{"compound": "Cd3 S4 Te4 Zn5", "space_group": "P3m1, #156", "system": "Sb replacing Te (site 4 of 4), 1-in-12 replacement", "method": "vdW-DF2", "remark": "doubtful: it includes the strain energy of another functional's geometry", "substitutional energy [eV]": 1.15}
{"compound": "Nb2 S8 V1 W1", "space_group": "Pmm2, #25", "method": "SCAN+rVV10", "electronic density of states near the Fermi level (within about 0.4 eV) [states/eV per atom]": 0.572}
{"compound": "Ga2 Se2 Te1", "space_group": "I41md, #109", "system": "Pb replacing Ga, 1-in-12 replacement", "method": "optPBE-vdW", "remark": "doubtful: it includes the strain energy of another functional's geometry", "substitutional energy [eV]": 1.26}
{"compound": "(101)-oriented Ta4 Ti1 W5 surface", "space_group": "P4/mmm, #123", "system": "9.4 Å thin film", "method": "SG4", "electronic density of states near the Fermi level (within about 0.2 eV) [states/eV per atom]": 0.860}
{"compound": "Cr5 Mo4", "space_group": "I4/mmm, #139", "method": "HSEsol", "electronic density of states near the Fermi level (within about 0.2 eV) [states/eV per atom]": 0.428}
{"compound": "(010)-oriented Ba2 Hf1 O1 S3 surface", "space_group": "Immm, #71", "system": "10.0 Å thin film", "method": "HSEsol", "electron affinity (EA) [eV]": 2.34}
{"compound": "Ca1 O4 Ti2", "space_group": "Cmcm, #63", "system": "Na replacing Ti, 25% Na-doped", "method": "PBEsol+DMFT", "maximum dynamically screened moment of a d shell in the paramagnetic state [μB]": 0.088, "highest instantaneous on-site magnetic moment of the d electrons [μB]": 1.265}
{"compound": "Co2P2O7", "space_group": "P21/c", "system": "(010) surface, 14.5 Å film", "method": "HISS", "remark": "not the ground state", "maximum local spin moment [μB]": 2.740}
{"compound": "Al1 Hf2 Nb1", "space_group": "P4/mmm, #123", "system": "neutral Nb-on-Hf antisite, vs. pure elements, 32 atoms/cell", "method": "optPBE-vdW", "remark": "doubtful: it includes the strain energy of another functional's geometry", "E_f [eV]": 0.02}
{"compound": "(010)-oriented Cd1 In1 Li1 Se3 surface", "space_group": "Cm, #8", "system": "4.2 Å thin film", "method": "r²SCAN", "ionization energy [eV]": 6.28}
{"compound": "Cs2 Ge3 Te5", "space_group": "C2/m, #12", "system": "Tl replacing Ge (6-fold site), 1-in-9 replacement", "method": "r²SCAN+D3(BJ)", "theoretical energy separation between the highest filled and lowest empty states [eV]": 0.000}
{"compound": "Ge6 Ta2 Ti1", "system": "(001)-oriented film, t_film ≈ 14 Å, surface ∥ parent {0001}_hex, Nb replacing the outermost Ta", "method": "HSE", "electron work function [eV]": 4.16}